First-principles data

(100) LiF surface, ligand transfer F* + B(NMe2)3 → NMe2* + BF(NMe2)2, which hands NMe2 to a top Li atom (originally bonded to 5 F), 1.18 nm² cell | RPBE//r2SCAN+rVV10 (remark: r2SCAN+rVV10 missed its lab check on barriers; a lower path may exist; a surface atom is also pulled from its site; the product has a lower form; the saddle may be that of another motion) | overall barrier height with desorption, max(E_j − E_i) for state j after state i 3.35 eV
a-SiO2 at a surface coverage of 4.1 OH/nm², reaction O-H* + O-Pd(acac)* → (O)2Pd* + Hacac (later ligand exchange; following O-H* + Pd(acac)2 → O-Pd(acac)* + Hacac; the grafted Pd is bonded to one O and one OH of the surface), 1.45 nm² cell | HSE06-D3(BJ)//r2SCAN+rVV10 with a ωB97M-V cluster correction (remark: r2SCAN+rVV10 missed its lab check on barriers; may be largely strain; one patch of a glass that a learned potential made; the path ends above the lowest product, and the step's own rise may be far lower) | overall kinetic barrier (largest E_later − E_earlier over all pairs of states, counting desorption) 3.59 eV
a-HfO2 surface, F surface density 6.7 nm⁻², ligand transfer F* + SiCl(CH3)3 → Cl* + SiF(CH3)3, which hands Cl to a top Hf atom (originally bonded to 5 F and 1 O), 1.19 nm² cell | RPBE//r2SCAN+rVV10 (remark: r2SCAN+rVV10 missed its lab check on barriers; a more strongly bound state lies off this path; one patch of a glass that a learned potential made; the barrier may be largely the molecule's release from another site; the surface is metastable, as it has a lower form) | overall barrier height with desorption, max(E_j − E_i) for state j after state i 1.01 eV
2×1-reconstructed Si0.5Ge0.5(100) surface, one F per dimer atom, etch step (*Ge)GeF3 + F(g) → *Ge• + GeF4(g) (F• breaking the last Ge-Ge back bond; once the site has reacted with 2 F2), 1.22 nm² cell | HSE06-D3(BJ)//r2SCAN+rVV10 (remark: this method missed its lab check on barriers; no saddle was found; one random arrangement of the alloy; other bonds change too; semilocal DFT tends to lower or remove radicals' barriers) | overall barrier height with desorption, max(E_j − E_i) for state j after state i 0.51 eV
outward diffusion of B at the Si-terminated MnP-type RhSi(011) surface, axes b < a < c, 1.3 B atoms/nm², from its most stable site 2.15 to 4.3 Å deep to that up to 2.15 Å deep | rev-vdW-DF2 (remark: not checked against measurements) | effective barrier for the overall process, ZPE not included 1.10 eV | zero-point vibrational energy (ZPVE) correction to the barrier height -0.01 eV | pre-exponential factor k_0 of the rate coefficient at 300 °C 5.8e+12 s⁻¹
Si(100)-(2×1), with one H on each dimer atom, etch step (*Si)2(*SiH)Si• + CCl4(g) → (*Si)2(*SiH)SiCl + CCl3(g) (the dangling bond taking Cl from CCl4), 1.18 nm² cell | rev-vdW-DF2//r2SCAN+rVV10 (remark: r2SCAN+rVV10 missed its lab check on barriers; no saddle was found; semilocal DFT tends to lower or remove radicals' barriers; the barrier from the intact adsorbed state is unknown) | overall barrier height (greatest energy of any state above any preceding one, desorption steps included) 0.22 eV
(10-14) NiCl2 surface, ligand transfer Cl* + SiI(CH3)3 → I* + SiCl(CH3)3, which hands I to a top Ni atom (originally bonded to 5 Cl), 1.44 nm² cell | HSE06-D3(BJ)//r2SCAN+rVV10 (remark: r2SCAN+rVV10 missed its lab check on barriers; includes a rearrangement after desorption) | overall barrier height with desorption, max(E_j − E_i) for state j after state i 1.11 eV
fluorinated (111) facet of bixbyite Y2O3 carrying 3.1 F per square nanometre, ligand transfer F* + TiCl4 → Cl* + TiFCl3, which hands Cl to a top Y atom (originally bonded to 3 O and 3 F), 1.94 nm² cell | RPBE//r2SCAN+rVV10 (remark: r2SCAN+rVV10 missed its lab check on barriers; the ligand ends on another atom; the reagent may bind far more strongly at the surface's O; the saddle covers only part of the step) | overall barrier height with desorption, max(E_j − E_i) for state j after state i 0.98 eV